DFT results

crystal	case	method	remark	integrated spin density in charge state -2 [Bohr magnetons]	d$_{min}$(Si-Ge) across the vacancy, q = -2 [Å]
Ge vacancy near the interface of pseudomorphic Si$_{0.5}$Ge$_{0.5}$ on Si(001)	7.7 Å into Si$_{0.5}$Ge$_{0.5}$ from interface 1, local environment 3 Ge + 1 Si	HSE06	one site in one model; the defect moves or rebonds away from this site	0.00	2.44